Calculated properties

Within GGA-PBEsol, the (010) surface of Ru3NiAl6 in Amm2 (8.6 Å film) is found to have a work function of 4.7 eV.

The (100) surface of Sr2Pt4Si3 in I-4m2 (4.1 Å film) was studied in HSE06, where its work function equals 3.6 eV.

The (001) surface of LaRhIn2 in Cmcm (4.0 Å film) was studied in r2SCAN+SOC, where its work function equals 3.8 eV.

Within BEEF-vdW, a (110)-oriented surface of Ti3RuPd4 in P4/mmm, No. 123 (4.5 Å thin film) is found to have a work function of 4.5 eV.

A film, in (110) orientation, of HfIrSn (thickness: approx. 9 Å) was studied in BEEF-vdW, where its work function equals 4.3 eV.

Within HISS, a (010)-oriented surface of Y4ZnGa3 in Imm2, No. 44 (10.7 Å thin film) is found to have a work function of 3.5 eV.

A (110)-oriented surface of CoPt4Ni in P4/mmm, No. 123 (5.7 Å thin film) was studied in r²SCAN (remark: doubtful), where its work function equals 5.3 eV.

Within TM, a film, in (100) orientation, of PdPb2 (about 14 Å thick, with tin in place of the outermost lead) is found to have a work function of 4.3 eV.

Within r²SCAN, a (10-10)-oriented surface of Y3RuAl3Sn2 in P-62m, No. 189 (18.6 Å thin film) is found to have a work function of 3.4 eV.

Within r2SCAN+SOC, a (100)-oriented surface of YRh2Sn in I4/mmm, No. 139 (6.7 Å thin film) is found to have a work function of 3.7 eV.

Within SG4, a film, in (100) orientation, of AuCu2Zn (thickness: approx. 8 Å) is found to have a work function of 4.5 eV.

A (110)-oriented surface of Cu2HgSiSe2Te2 in Fmm2, No. 42 (11.8 Å thin film) was studied in r²SCAN, where its work function equals 5.4 eV.

Within r²SCAN, the (11-20) surface of SrCa2Zn2Ga2 in R-3m (11.2 Å film) is found to have a work function of 3.4 eV.

Within r²SCAN, the (101) surface of Fe5AlSi4 in P4/mmm (8.1 Å film) (remark: doubtful: this method may have relaxed the cell to another structure than the given one) is found to have a work function of 4.8 eV.

Within WC, a (11-20)-oriented surface of Ba2PdGe in R3m, No. 160 (4.5 Å thin film) is found to have a work function of 1.9 eV.

A (100)-oriented surface of Ni4Cu3Zn in I4/mmm, No. 139 (9.9 Å thin film) was studied in GGA-PBEsol, where its work function equals 5.1 eV.